First-principles data

Task: estimate the DFT (r2SCAN) result for Os-189 Moessbauer spectrometry of Fr₂OsO₂F₄ in C2/m.
Answer: Os isomer shift relative to a ¹⁸⁹Ir source -0.19 mm/s, osmium nuclear quadrupole coupling e²Qq -34.07 mm/s, electric field gradient (EFG) Vzz at osmium nuclei -47.8 ×10²¹ V/m² and osmium electric field gradient (EFG) asymmetry parameter 0.02

Q: What does DFT (r2SCAN) give for Os-189 Moessbauer spectrometry of Zr₂OsPdSb₂ in I4̄2d?
A: The Os isomer shift relative to a ¹⁸⁹Ir source is 0.06 mm/s, the osmium nuclear quadrupole coupling e²Qq is 0.88 mm/s, the electric field gradient (EFG) Vzz at osmium nuclei is 1.24 ×10²¹ V/m² and the osmium electric field gradient (EFG) asymmetry parameter is 0.00.

Task: estimate the DFT (r2SCAN) result for the 189Os Mössbauer spectrum of GdOs2Si2 in I4/mmm.
Answer: Os isomer shift relative to a ¹⁸⁹Ir source 0.16 mm/s, osmium nuclear quadrupole coupling e²Qq 13.24 mm/s, electric field gradient (EFG) Vzz at osmium nuclei 18.6 ×10²¹ V/m² and osmium electric field gradient (EFG) asymmetry parameter 0.00

Task: estimate the r²SCAN+rVV10 result for Os-189 Moessbauer spectrometry of KOsCl₆ in R3̄.
Answer: Os isomer shift relative to a ¹⁸⁹Ir source 0.14 mm/s, osmium nuclear quadrupole coupling e²Qq 0.89 mm/s, electric field gradient (EFG) Vzz at osmium nuclei 1.26 ×10²¹ V/m² and osmium electric field gradient (EFG) asymmetry parameter 0.00

Q: What does DFT (r2SCAN) give for Os-189 Moessbauer spectrometry of RuOsP₄ in P2/m?
A: The Os isomer shift relative to a ¹⁸⁹Ir source is 0.13 mm/s, the osmium nuclear quadrupole coupling e²Qq is 29.18 mm/s, the electric field gradient (EFG) Vzz at osmium nuclei is 41.0 ×10²¹ V/m² and the osmium electric field gradient (EFG) asymmetry parameter is 0.70.

Q: What does DFT (r2SCAN) give for Os-189 Moessbauer spectrometry of UOsB₄ in Cmmm?
A: The Os isomer shift relative to a ¹⁸⁹Ir source is -0.10 mm/s, the osmium nuclear quadrupole coupling e²Qq is -3.64 mm/s, the electric field gradient (EFG) Vzz at osmium nuclei is -5.10 ×10²¹ V/m² and the osmium electric field gradient (EFG) asymmetry parameter is 0.66.